{"compound": "monoclinic ScY7Si8", "space_group": "C2/m", "system": "close pair", "method": "r²SCAN+D3(BJ)-ATM", "density of states within about 0.4 eV of the Fermi level [states/eV per atom]": 0.489, "interaction energy of the pair (negative for attraction) [eV]": -0.037}
{"compound": "orthorhombic WNb2TaS8", "space_group": "Imm2", "system": "neutral S-site vacancy (site 3 of 4), 24-atom cell", "method": "r²SCAN+D3(BJ)-ATM", "density of states within about 0.4 eV of the Fermi level [states/eV per atom]": 0.391}
{"compound": "cubic Al2CuIr", "space_group": "Fm-3m", "system": "neutral Al-site vacancy, 32-atom cell", "method": "MS-PBEl", "density of states within about 0.4 eV of the Fermi level [states/eV per atom]": 0.354}
{"compound": "hexagonal Al2PdPtZr2", "space_group": "P-6m2", "system": "neutral Pt-site vacancy, 36-atom cell", "method": "MS1", "density of states within about 0.4 eV of the Fermi level [states/eV per atom]": 0.587}
{"compound": "Sr4Ir2NiPtGa8", "space_group": "Cm", "method": "DFT (r2SCAN)", "density of states within about 0.4 eV of the Fermi level [states/eV per atom]": 0.450, "energy of mixing from Sr2IrPtGa4 and Sr2IrNiGa4 in the Amm2 structure [meV/atom]": 1.096}
{"compound": "monoclinic Ag5AuY6", "space_group": "P2/m", "system": "Zn atom occupying an Au lattice site, 1 in 4", "method": "SOGGA", "density of states within about 0.4 eV of the Fermi level [states/eV per atom]": 0.789}
{"compound": "monoclinic InAgAu2Y3Mg2", "space_group": "Cm", "system": "Pd atom occupying an Au lattice site, 1 in 6", "method": "r²SCAN+SOC", "density of states within about 0.4 eV of the Fermi level [states/eV per atom]": 0.616}
{"compound": "orthorhombic ZnY3", "space_group": "Cmmm", "method": "DFT (r2SCAN)", "density of states within about 0.4 eV of the Fermi level [states/eV per atom]": 1.211, "shear modulus (Hill average) [GPa]": 26.56, "Young's modulus (Hill average) [GPa]": 66.70, "Poisson's ratio (Hill average)": 0.256, "longitudinal speed of sound in a polycrystal [km/s]": 4.071, "transverse speed of sound in a polycrystal [km/s]": 2.333}
{"compound": "1T-tantalum(IV) sulfide", "space_group": "P-3m1", "system": "Pb atom occupying a Ta lattice site, 25% Pb", "method": "HISS", "density of states within about 0.4 eV of the Fermi level [states/eV per atom]": 0.247}
{"compound": "tetragonal Al4Ga3AuBa2", "space_group": "P-4m2", "method": "DFT (PBEsol)", "density of states within about 0.4 eV of the Fermi level [states/eV per atom]": 0.343}
{"compound": "monoclinic Ga4Co3", "space_group": "C2/m", "method": "HISS", "density of states within about 0.4 eV of the Fermi level [states/eV per atom]": 0.437}
{"compound": "tetragonal Au2Ni", "space_group": "I4/mmm", "system": "Pt atom occupying an Au lattice site, 1 in 18", "method": "DFT (PBEsol)", "density of states within about 0.4 eV of the Fermi level [states/eV per atom]": 1.271, "largest spin moment on one atom [μB]": 0.096}